First-principles data

Within r²SCAN, ZnO (P63mc) with As on 1.39% of the Zn sites (5.9×10²⁰ cm⁻³) (periodic array of neutral dopants, at the undoped r2SCAN lattice, site symmetry m, no spin-orbit coupling) (remark: not checked against measurements; another form is close in energy, and other methods may prefer it) is found to have a calculated center of gravity of the in-gap impurity band relative to the valence-band maximum of 0.34 eV, a calculated lower edge of the in-gap impurity band relative to the VBM of 0.24 eV, a calculated top of the impurity band in the band gap, measured from the valence band maximum of 0.36 eV, an electron filling of the in-gap dopant band of 100 %, a percentage arsenic character of the dopant-induced band in the gap of 12 % and a combined contribution of the sites adjacent to the As dopant to the in-gap defect band of 61 %.

ZnO (hexagonal, P63mc) with 2.78% Pb occupancy on the Zn site (1.2×10²¹ cm⁻³) (non-SOC calculation, ordered array of neutral impurities, host at its undoped r2SCAN lattice constants) was studied in HSE06 on r2SCAN geometries (remark: not checked against measurements), where its calculated center of gravity of the in-gap impurity band relative to the valence-band maximum equals 1.00 eV, its calculated lower edge of the in-gap impurity band relative to the VBM equals 0.76 eV, its calculated top of the impurity band in the band gap, measured from the valence band maximum equals 1.05 eV, its electron filling of the in-gap dopant band equals 100 %, its percentage lead character of the dopant-induced band in the gap equals 27 % and its combined contribution of the sites adjacent to the Pb dopant to the in-gap defect band equals 56 %.